Task: estimate the DFT (PBEsol) result for Sn2SiSe3S (space group Cm) (Cm order with 39% unlike pairs).
Answer: E − E(Cm order, 56% unlike pairs) 4.220 meV/atom